Simulation summary

Formula  Symmetry  Functional  Result
V6W5Mo  Immm  r²SCAN  closest V–Mo contact distance 2.65 Å; closest V–W contact distance 2.65 Å
Sc2AuSn  P2_1/m  r²SCAN  E_f -0.76 eV atom⁻¹